crystal, space group, method, mean distance from the Li site to its 10 nearest neighbours [Å]
monoclinic Li3AuH4O4, "Cm, #8", DFT-PBEsol, 2.269